Computed values

Compound	Space group	Case	Theory	50% thermal conductivity accumulation frequency at 100 nm grain size [cm⁻¹]	90% thermal conductivity accumulation frequency at 100 nm grain size [cm⁻¹]
SrPd(SeO3)2	C2/c	at 300 K	DFT-r2SCAN	54	234
Ca2SrSbN	P4/mmm	for T = 600 K	DFT-r2SCAN	86	311